1. Ag4Cu intermetallic (#139), neutral Ag vacancy (next to 8 Ag and 4 Cu), 25-atom cell: rev-vdW-DF2 electronic density of states near the Fermi level (within about 0.4 eV) 0.274 states/eV per atom